| Formula | Space group | experiment | Functional | Result |
|---|---|---|---|---|
| triclinic Li3 Nb3 O12 Te1 | P1, triclinic | - | DFT (r2SCAN) | volumetric mass density 4.94 g/cm^3; ΔE vs. competing phases 11 meV per atom; cohesion energy 5.60 eV per atom |
| orthorhombic Al2 Lu1 Ni1 | Cmcm, orthorhombic | - | DFT (r2SCAN) | volumetric mass density 7.13 g/cm^3; ΔE vs. competing phases -42 meV per atom; cohesion energy 4.72 eV per atom; density of states at the Fermi energy 0.37 per eV per atom |
| tetragonal Cd1 S5 Zn4 | I-4, tetragonal | - | DFT (r2SCAN) | volumetric mass density 4.31 g/cm^3; ΔE vs. competing phases 7 meV per atom; cohesion energy 3.11 eV per atom |
| CoNb3S6 | P6322 | density = 5.14 g/cm³ (X-ray) | DFT (r2SCAN) | volumetric mass density 5.04 g/cm^3; ΔE vs. competing phases -14 meV per atom; cohesion energy 5.38 eV per atom; density of states at the Fermi energy 0.37 per eV per atom |